Calculated properties

cristobalite-like boron phosphate, substitutional Si impurity at the B site, optimal growth conditions for forming the defect
functional: r2SCAN with HSE06 band edges
midgap formation energy: 1.11 eV